{"formula": "Co6ZrSiGe5", "sg": "P6mm", "xc": "PET-OMat-S (machine-learned potential)", "bulk modulus B_0 [GPa]": 173}